| formula | space group | method | remark | net magnetization [μB/atom] |
|---|---|---|---|---|
| ZnAl<sub>5</sub> | P6<sub>3</sub>/mmc | DFT (PBEsol) | - | 0.00 |
| GaVO<sub>4</sub> (gallium vanadate) | I4<sub>1</sub>md | r2SCAN+U | - | 0.00 |
| Tl<sub>2</sub>Sr<sub>2</sub>O<sub>5</sub> | Cmc2<sub>1</sub> | DFT (r2SCAN) | - | 0.00 |
| In<sub>3</sub>O<sub>3</sub>(BO<sub>3</sub>) | P6<sub>3</sub>/m | hybrid DFT (HSE06) | - | 0.00 |
| ordered Mg<sub>0.25</sub>Hg<sub>0.5</sub>Cd<sub>0.25</sub>Se | I-42m | r2SCAN+rVV10 | - | 0.00 |
| NaAuO<sub>2</sub> (sodium aurate) | I4<sub>1</sub>/amd | DFT (r2SCAN) | - | 0.00 |
| Be<sub>10</sub>O<sub>7</sub>N<sub>2</sub> | P3m1 | DFT (r2SCAN) | - | 0.00 |
| CsRbLuGaO<sub>4</sub> | Pca2<sub>1</sub> | r2SCANh | - | 0.00 |
| Bi<sub>2</sub>TiO<sub>5</sub> | Pnma | DFT (r2SCAN) | - | 0.00 |
| Ru4Ge3Si | R3 | DFT (r2SCAN) | - | 0.00 |
| ScWN<sub>3</sub> | R-3 | DFT (r2SCAN) | - | 0.00 |
| CuBe | R-3m | DFT (PBEsol) | - | 0.00 |
| KMoF<sub>7</sub> | R3 | r2SCAN+rVV10 | - | 0.00 |
| Dy<sub>3</sub>NiAl<sub>3</sub>Ge<sub>2</sub> | P-62m | r2SCAN+rVV10 | 4f moments left out | 0.00 |
| ScPb6As7 | R-3 | revTPSS | - | 0.00 |
| Cu<sub>2</sub>In<sub>3</sub>Ge | P-4m2 | DFT (r2SCAN) | - | 0.00 |
| ordered Hg<sub>0.5</sub>Zn<sub>0.5</sub>SiAs<sub>1.5</sub>P<sub>0.5</sub> | Pc | r2SCANh | - | 0.00 |
| V2Mo2C3 | I4/mmm | DFT (r2SCAN) | - | 0.00 |
| Nd₂CuSbO₇ | Imma, no. 74 | r2SCAN+U | 4f moments left out | 0.00 |
| AlSeBr | P63mc | r2SCAN+rVV10 | - | 0.00 |
| Be<sub>3</sub>GaAsTe<sub>3</sub> | P3m1 | r2SCAN+rVV10 | - | 0.00 |
| CaZnSi<sub>7</sub>P<sub>2</sub> | R3m | hybrid DFT (HSE06) | - | 0.00 |
| ScTiRu<sub>2</sub> | P4/mmm | DFT (PBEsol) | - | 0.00 |
| KSn<sub>2</sub>SbSe<sub>6</sub> | P-31m | DFT (r2SCAN) | - | 0.00 |